- Sc₄Mn₄Si₃Ge (Pm, monoclinic): BEEF-vdW magnetization M 0.78 Bohr magnetons per atom
- SnZnS₂, two-dimensional crystal, bilayer, 180° twist, S above a hollow site: LDA density of states within about 0.2 eV of the Fermi energy 0.293 states/eV per atom
- MnCo₂Al₄ (P4/mmm, tetragonal): PET-OMat-S (machine-learned potential) (remark: not the ground state) mean atomic volume 13.3 Å3/atom
- Sc₃InSe₆ (R3, rhombohedral): PET-OMat-S (machine-learned potential) second-order elastic constant C44 25.40 GPa, largest normal-mode wavenumber at the simulation cell's Brillouin-zone center 258.0 cm^-1, VRH Poisson's ratio 0.324, polycrystalline longitudinal sound velocity 4.456 km/s, polycrystalline transverse sound velocity 2.274 km/s, θD from elastic constants 258.9 K